When As substituting for Si (next to 3 Pd, 1 Si and 5 Ti) in Ti2PdSi2 (space group C2/m) (1 in 12) is calculated with DFT (r2SCAN), the substitutional energy is 0.5 eV.

When Sb substituting for S (site 2 of 3) in Zr2S3Te (space group C2/m) (1 in 18) is calculated with r2SCAN+rVV10, the substitutional energy is 3.0 eV.

When Be substituting for Al (site 2 of 2) in D022 NbAl3 (space group I4/mmm) (1 in 27) is calculated with DFT (PBEsol), the substitutional energy is 0.8 eV.

We ran DFT (LDA) on Pb incorporated on the Al sublattice in Al₂BeN₄Si (space group I-42m) (1-in-16 replacement) (remark: doubtful: it includes the strain energy of another functional's geometry) and found that its substitutional energy is 7.6 eV.